{"compound": "Nb2CN", "space_group": "No. 6", "system": "(100) in-plane biaxial strain of -1%", "method": "GGA-PBEsol", "V/N [A^3/atom]": 10.7}